Benchmark for Ti2FeRh5B2 (P4/mbm)

Lattice constant a. Calculations give 9.093 Å with r²SCAN and 9.056 Å with GGA-PBE. Measurements give 9.083 Å (298 K).

Lattice constant c. Calculations give 3.03 Å with r²SCAN and 3.101 Å with GGA-PBE. In the lab it is 3.013 Å (298 K).

Net moment. Calculations give 0.377 μB/atom with GGA-PBE and 0.374 μB/atom with r²SCAN. In the lab it is 0.23 μB (saturation moment per atom, 5 K, at 7 T).